According to r²SCAN, TiAl2Si (space group No. 119) (using the ZrAl2Si cell parameters) has a theoretical bandgap energy of 0.0 eV. According to GGA-PBEsol, BaCa4Mg (space group No. 123) has a ΔHf of 0.0 eV per atom.